DFT results

compound; symmetry; system; method; volume per atom [A^3/atom]
AsGa3P2; P-4m2; -; DFT (PBEsol); 21
magnesium zinc oxide (MgZn2O3); I4/mmm; ε_biax = -0.8% in the (001) plane; rigid-ion Morse (force field); 9
cesium lithium nitride (CsLi2N); P1; -; DFT (PBEsol); 20
AsH; P2_1/m; -; rev-vdW-DF2; 17
intermetallic YbPdCu4; F-43m; -; r2SCAN meta-GGA; 14
sodium lead antimonide (NaPbSb); P4/nmm; -; r2SCAN meta-GGA; 34
intermetallic CaNiAg4; P-6m2; -; optPBE-vdW; 20
titanium gallium silicide (TiGaSi); Cmcm; -; r2SCAN meta-GGA; 15
scandium calcium tin oxide (Sc2CaSnO6); R3; -; rigid-ion Morse (force field); 12
half-Heusler AsHfIr; F-43m; -; MACE-MPA-0 (machine-learned potential); 19
AlBP2; P-4m2; -; r²SCAN+D3(BJ); 16
intermetallic ScIrSn; F-43m; -; MACE-MPA-0 (machine-learned potential); 21